Simulation summary

| compound | symmetry | functional | result |
|---|---|---|---|
| C8H4N2O2 | P2_1/c | r2SCAN+rVV10 | second-order elastic constant C46 -1.0 GPa |
| C12H14CuF3O2 | P-1 | r2SCAN+rVV10 | occupation n_3d per Cu atom 9.5; centre of gravity of the occupied Cu 3d states with respect to the top of the valence band -1.41 eV; occupation n_1s per H atom 0.7; centre of gravity of the occupied H 1s states with respect to the top of the valence band -5.31 eV; occupation n_2p per C atom 2.7; centre of gravity of the occupied C 2p states with respect to the top of the valence band -5.06 eV |